First-principles data

Q: What does LDA give for TiV3S2Se4Te2 in P3m1?
A: The DOS near EF (about ±0.4 eV) is 0.759 states/eV per atom, the spin polarisation in the vicinity of the Fermi level is -8.88 % and the largest single-site spin moment (m_max) is 0.700 Bohr magnetons.

Task: estimate the AM05 result for AgCu2Cl4 in P-42m (remark: without LO-TO splitting).
Answer: highest phonon wavenumber at q = 0 (without LO–TO splitting) 261 cm⁻¹

Q: What does PET-MAD-S 1.6 (machine-learned potential) give for Cd3Zn2S4Se in Imm2 (remark: without LO-TO splitting)?
A: The highest phonon wavenumber at q = 0 (without LO–TO splitting) is 283 cm⁻¹.

Task: estimate the r²SCAN result for ordered In0.25Sc0.75N in R3m.
Answer: G_VRH 48.73 GPa, E_VRH 131.6 GPa, second-order elastic constant C11 234.1 GPa, second-order elastic constant C12 114.7 GPa and second-order elastic constant C13 94.81 GPa